Computed values

thallous iodide (TlI) (Cmcm) by DFT (LDA) => bulk modulus 24 GPa [experiment: bulk modulus 17.1 GPa]
ordered Zr0.5Ti0.5Ge (Pmma) by PET-OMat-S (machine-learned potential) => bulk modulus 111 GPa
Co2FeGa (Fm-3m) by DFT-PBEsol => bulk modulus 217 GPa
Zn3STe2 (P-3m1) by PET-OMAD-S (machine-learned potential) => bulk modulus 71 GPa
TeMoO6 (P4mm) by DFT-PBE => bulk modulus 159 GPa
rhombohedral perovskite potassium metaniobate by DFT-r2SCAN => bulk modulus 126 GPa [experiment: KNbO3 (orthorhombic, Amm2): bulk modulus 143 GPa (300 K, isothermal, Murnaghan fit to 12 GPa, high-pressure X-ray diffraction)]
ordered Ba0.5Sr0.5Cd2Sb2 (P2/m) by DFT-PBE => bulk modulus 36 GPa
NaCuF2 (P4/mmm) by PET-MAD-S 1.6 (machine-learned potential) => bulk modulus 74 GPa